First-principles data

amorphous SiO$_{2}$ surface with 1.4 free OH/nm², etch step (*O)Si(OH)3 + H2O(g) + H2O(g) → *OH + H2O(g) + Si(OH)4(g) (H2O breaking the last Si-O back bond, with a second H2O as the proton's relay; once the site has reacted with 2 H2O), at the Si atom initially coordinated to four O atoms at 1.62, 1.62, 1.63 and 1.64 Å, breaking the 1.64 Å bond, 1.45 nm² supercell; transition-state theory on HSE06-D3(BJ)//r2SCAN+rVV10 (remark: r2SCAN+rVV10 missed its lab check on barriers; a higher saddle may lie on the way; one patch of a glass that a learned potential made; one site of one small amorphous model; the products lie above the transition state; the surface is metastable, as it has a lower form); log base 10 of the per-second reaction rate constant of the adsorbed species at 25 °C -6.4; log base 10 of the per-second reaction rate constant of the adsorbed species at 250 °C 1.4; log base 10 of the per-second reaction rate constant of the adsorbed species at 600 °C 5.4